Simulation summary

With harmonic transition-state theory on RPBE//rev-vdW-DF2, we obtain for the reaction NH2NH* → NH2N* + H* on Cu(111) a log10 of the forward rate constant in s⁻¹ at 200 °C of 1.4, a log10 of the forward rate constant in s⁻¹ at 300 °C of 3.7, a log10 of the forward rate constant in s⁻¹ at 400 °C of 5.3 and a log10 of the reverse rate coefficient in s⁻¹ per surface site at 300 °C, for unit coverages of the reacting species of 5.6.

Calculations on O incorporated on the C sublattice paired with the Si vacancy (OC–VSi) in 4H-carborundum (4H polytype, charge 0, spin 1, on the hexagonal site of C and the quasi-cubic site of Si, about Cs symmetry, nucleus: O with 3 Si at 1.83 Å, part of the defect, 3.49 Å from the atom with the most spin) with HSE yield a ¹⁷O A_iso of 1.25 MHz, a ¹⁷O dipolar hyperfine coupling T (A∥ = a_iso + 2T) of 0.14 MHz, a ¹⁷O quadrupole coupling constant of 6.93 MHz, a η_EFG of 0.05, a spin density integrated over the atom's Voronoi cell of 0.002 electrons and a p-orbital spin population in the atom's PAW sphere of 0.001 electrons.

With HSE06 on r2SCAN geometries, we obtain for Co migration by the vacancy mechanism in Ti2N (space group P42/mnm) (on Ti's site, paired with a vacancy of Ti) (remark: a hybrid on so coarse a k-mesh is unreliable in a metal) a m_Co at the TS of 1.85 Bohr magnetons.

Calculations on the fcc Ir(111)/O/fcc Ir(111) junction with 15.6 O atoms per nm² (layers from bottom to top, close-packed rows in parallel, the two leads related by a twin) with r²SCAN (remark: this method missed its lab check; an idealized interface; the parted faces rebuild; a lower structure may exist) yield a W_sep at the weakest cut of 2.17 J m-2.

Calculations on the recoil ejection of Cl from the surface of H/Si(100)-(2×1) (1 H per dimer atom) + HCl (1.7 nm⁻²) (outward normal impulse on an outermost chlorine atom bound to 1 surface silicon atom, 1.18 nm² simulation cell at 0 K) with HSE06 on r2SCAN geometries (remark: the same calculation in r2SCAN missed its lab check on differences between elements' cohesive energies) yield an unrelaxed removal energy of neutral Cl (all atoms fixed) of 4.10 eV.

With HSE06 on r2SCAN geometries, we obtain for an In atom (bonded to 5 O at 2.02 to 2.23 Å) in amorphous InGaZnO_x (In/Ga/Zn molar ratio 3/1/2) (defect-free, melt-quenched sample 3) (remark: such values missed their lab check, which had only other elements; a learned potential made the glass) a ¹¹⁵In NMR quadrupolar coupling parameter C_Q of -204 MHz.

Calculations on an adatom of Ti on free-standing monolayer 1T-ZrS2 with dielectric-dependent range-separated hybrid r2SCAN (remark: a further charge may be stable) yield a most positive thermodynamically stable charge of 2 e and a minimum stable defect charge q_min of -2 e.

Calculations on the gas-phase dissociation AlMe2(GeH3)⁺ → AlMe2 + GeH3⁺ with ωB97M-V//ωB97X-D3(BJ) (remark: not checked against measurements) yield a dissociation energy at 0 K of 2.63 eV.

With rev-vdW-DF2, we obtain for solid Ru(C10H14)(acac)2 (C10H14 has SMILES CC1=CCC2C=CCC1C2) (molecular crystal, space group P21/c, Z = 4 in the primitive cell) a density ρ of 1.559 g/cm3 and a unit-cell length along the unique axis of 14.884 angstrom.

Calculations on Sr on Hf's site next to interstitial H in monoclinic HfO2 (space group P21/c) (net spin 1 μB at charge 0 and 0 μB at charge -1) with HSE (remark: one charge is never the lowest (negative U); such energies were too low in their lab check) yield an Eem for electron capture at q = 0 (vertical, if radiative) of 3.14 eV.

Calculations on CNMe adsorbed on α-cristobalite SiO2(101) with 4.9 single silanols per nm² (not dissociated, surface concentration 0.61E14 cm-2) with r2SCAN+rVV10 yield a min. nonbonded d(C···H), C in adsorbate, H in surface of 1.91 angstrom, a largest change in carbon-nitrogen bond length on adsorption of -0.007 angstrom and a largest change in carbon-hydrogen bond length on adsorption of 0.001 angstrom.

Calculations on a Zn atom (bonded to 4 O at 1.92 to 2.04 Å) in amorphous InGaZnO4 (cooled at 270 K/ps) (defect-free, quenched sample 6) with LAK on r2SCAN geometries (remark: such values missed their lab check; a learned potential made the glass) yield a zinc-67 quadrupolar coupling C_Q of 30.0 MHz.

With transition-state theory on ωB97M-V//r2SCAN+rVV10, we obtain for the reaction SiH3(nBu) → SiH2(nBu)* + H* (SiH3(nBu) = butylsilane) on a-Al2O3 (7.2 OH/nm²) (10 Pa gas pressure, 1.11 nm² cell) (remark: r2SCAN+rVV10 missed its lab check on sticking probabilities; includes a surface proton's move; one patch of a glass that a learned potential made; the product can fall back, so it assumes a further step that takes 1 s; the product is barely a minimum; the slab has a lower form; with estimated vibrations) a log10 of the net turnover frequency in s⁻¹ at 150 °C, neglecting competing reactions of -16.3, a log10 of the net turnover frequency in s⁻¹ at 250 °C, neglecting competing reactions of -16.1, a log10 of the net turnover frequency in s⁻¹ at 350 °C, neglecting competing reactions of -16.0 and a log10 of the net turnover frequency in s⁻¹ at 450 °C, neglecting competing reactions of -16.0.

Calculations on a Ga atom (neighbours O at 1.79, 1.84 and 1.91 Å; nearest metal Ga at 2.85 Å; 1.88 Å from the defect) with the most spin in its sphere at an O vacancy (charge +1; the missing O was bonded to 2 Ga; nearest metals Ga at 1.7 Å, Ga at 1.9 Å, Ga at 2.6 Å, In at 3.3 Å and In at 3.6 Å) in a-InGaO (In:Ga = 1:2) with LAK on r2SCAN geometries (remark: not checked against measurements; a learned potential made the glass; the isotropic part lacks core polarization; this form is never the stable one in HSE06) yield an isotropic hyperfine parameter for ⁶⁹Ga of 1153 MHz, a smallest-magnitude principal value of the ⁶⁹Ga hyperfine tensor of 1086 MHz, an intermediate-magnitude principal value of the ⁶⁹Ga hyperfine tensor of 1089 MHz and a ⁶⁹Ga HFC tensor principal value of greatest magnitude of 1285 MHz.

Calculations on an O atom (bonded to 3 Ga; 3.54 Å from the defect) at an O vacancy holding one H (charge -1; as H on metal; the missing O was bonded to 3 Ga; nearest metals Ga at 1.5 Å, Ga at 1.7 Å, Ga at 2.1 Å, Ga at 3.2 Å and Ga at 3.4 Å) in a-GaZnO (Ga:Zn = 5:1) with r²SCAN (remark: not checked against measurements; a learned potential made the glass; metals trap two of the electrons, and in HSE06 such forms are almost never as stable as charge +1; without the cell's charged background, about 0.2 eV higher per unit of positive charge; with the core hole its sign may differ) yield an initial-state chemical shift of the O 1s binding energy from its mean in the defect-free film of 0.28 eV and an initial-state chemical shift of the O 1s XPS binding energy from the same atom's defect-free value of 0.00 eV.

With GGA-PBEsol, we obtain for Pca2₁ Hf0.5Zr0.5O2 with 6.25% Gd on cation sites, compensated by vacancies on 1.56% of O sites (ε = -1% (biaxial), (111) film, Hf15Zr15Gd2O63 SQS supercell, uniform P reversal along the tetragonal-mediated path) (remark: the same calculation in r2SCAN+rVV10 missed its lab check; the tetragonal structure is distorted; real films switch at far lower fields) an intrinsic coercive field from the maximum slope of the switching path, forward of 10.1 MV/cm and an intrinsic coercive field from the maximum slope of the switching path, backward of 8.0 MV/cm.

With ωB97M-V//ωB97X-D3(BJ), we obtain for the gas-phase dissociative electron attachment e⁻ + V(NMe2) → V + NMe2⁻ (remark: not checked against measurements; a ground state's spin is unsure) a 0 K thermochemical limit for the reaction of 2.31 eV.

Calculations on rock salt AlN with Y on 8.33% of the cation sites (stress-free, one quasi-random Al44Y4N48 cell) with GGA-PBEsol (remark: not checked against measurements) yield a cell parameter a of 4.139 angstrom.

With PBEsol at r2SCAN's lattice, we obtain for Al incorporated on the Y sublattice paired with the H interstitial (Al_Y–H_i) in cubic yttrium sesquioxide (charge +1, C1 symmetry, local vibrational mode: the 2nd highest of 6, a bend or wag of H across its bond to O) (remark: the structure may be metastable in r2SCAN) a harmonic vibrational wavenumber of 1032 cm^-1.

With PBEsol on r2SCAN+rVV10 geometries, we obtain for a free-standing (001) film of 6 cation layers cut from β (C2/m) Ga2O3 (indexed on a 12.2 × 3.0 × 5.8 Å cell, 2×1 cell, with 4 H2O taken up on each face per 37 Å² cell) (remark: the same calculation in r2SCAN+rVV10 missed its lab check) a surface energy σ (mean of both faces, relative to the crystal and free H2O at 0 K) of -0.92 J m-2 and a total-energy change on adsorption per H2O added to the pristine slab (negative if stabilizing) of -1.358 eV.

Calculations on the dissociation of adsorbed CH3CH2CHC into adsorbed CH3CHCHC and H on Ni/Si-terminated NiSi(010) (b < a < c setting) with optB88-vdW//rev-vdW-DF2 (remark: not checked against measurements) yield a reaction energy for separately adsorbed reactants and products of -0.21 eV.

With rev-vdW-DF2 with HSE06 band edges, we obtain for Zn incorporated on the Ca sublattice (ZnCa) in calcium difluoride (CaF2) (space group Fm-3m, #225) (μi = μi(pure element) for every species) (remark: not checked against measurements) a formation energy with the Fermi level at midgap of 5.68 eV and an energetically most favorable charge state, Fermi level halfway between VBM and CBM of 0.00 e.

With rev-vdW-DF2, we obtain for the transition state for diffusion of N into the Al-terminated θ-CuAl2(001) surface (the most weakly bound atom of an adsorbed layer of 9.6 N atoms/nm² (7 per cell), with the others left on the surface, between its most stable site on the surface and that up to 2.15 Å deep) (remark: the layer reconstructs the surface, and other reconstructions may be lower; a whole plane shifted sideways, so it may depend on the slab's size) a N z-coordinate relative to the top atoms of the clean slab (positive towards vacuum) of -0.55 angstrom, a closest nitrogen–aluminum contact distance of 1.87 angstrom, a distance from N to its nearest N neighbor in the adlayer of 2.73 angstrom and a QTAIM charge of N of -2.09 e.

With optB88-vdW//rev-vdW-DF2, we obtain for the reaction Mo(NH)Cl* → MoNCl* + H* on Mo/N-terminated β-Mo2N(001) (remark: the same calculation in rev-vdW-DF2 missed its lab check) an ETS − EIS, with the adsorbed reactant as initial state of 1.12 eV.

Calculations on thermal ALD of Ru on Ru(0001) from Ru(cod)(CO)3, then N2O (doses: 10 Pa for 2 s then 100 Pa for 10 s, with 5 s purges, cod: 1,5-cyclooctadiene) with a mean-field microkinetic model on rev-vdW-DF2 (worse than guessing on published processes) (remark: this model missed its lab check; the model has no sink for the precursor's carbon, so any that stays limits growth; no sign that the precursor is stable; rests on which adsorbates are assumed to crowd each other; the precursor may go on decomposing, so the real window may end far lower; the film may be impure) yield a maximum deposition temperature within the ALD window, scanned from 50 to 400 °C of 400 °C.

With ωB97M-V//r2SCAN+rVV10, we obtain for tricarbonyl(1,3-cyclohexadiene)ruthenium adsorbed on a-TiO2 (4.1 OH/nm²) (1.46 nm² of surface per supercell) (remark: not checked against measurements; one patch of a glass that a learned potential made) a molecular adsorption energy (negative if bound) of -0.96 eV.

With DD-RSH-CAM, we obtain for Sn incorporated on the S sublattice (SnS) in 2H-tungsten(IV) sulfide a lowest stable charge state q of -2 e.

With CCSD(T)//ωB97X-D3(BJ), we obtain for gaseous BCl(NH3) (name: amminechloroboron) (remark: not checked against measurements; the ion is at best metastable) a vertical photodetachment energy of the anion (loosely associated fragments) of 1.66 eV.

With ωB97M-V//ωB97X-D3(BJ), we obtain for gaseous TiCpCl2⁺ (cation of: dichloro(cyclopentadienyl)titanium) a 2S+1 (ground state) of 1.

With r2SCAN + defect scattering theory, we obtain for the N interstitial (N_i) in Pt2Al3 (space group P-3m1, #164) (remark: not checked against measurements) an average residual resistivity per at.% over crystal directions, dilute limit of 26.1 μΩ cm per at.%, a specific residual resistivity along the a axis (dilute limit) of 18.9 μΩ cm per at.% and a c-axis residual resistivity per atomic percent in the dilute limit of 40.6 μΩ cm per at.%.

Calculations on an isolated pair of neutral Fe and Sn atoms (lowest electronic state found, head-on collision, by centre-of-mass energy) with scalar-relativistic ωB97M-V (remark: not checked against measurements) yield a r_min at 1000 eV of 0.614 angstrom and a r_min at 3000 eV of 0.4393 angstrom.

Calculations on BH* on Ni(111) (slab area 0.85 × 10⁻¹⁴ cm² per cell) with rev-vdW-DF2 yield a work function at a coverage of 9.4 per nm² of 5.45 eV, an average QTAIM (Bader) charge per adsorbate at 9.4 nm⁻² of 0.12 e, a work function at a coverage of 11.8 per nm² of 5.50 eV, an average QTAIM (Bader) charge per adsorbate at 11.8 nm⁻² of 0.08 e, a work function at a coverage of 14.2 per nm² of 5.36 eV and an average QTAIM (Bader) charge per adsorbate at 14.2 nm⁻² of 0.14 e.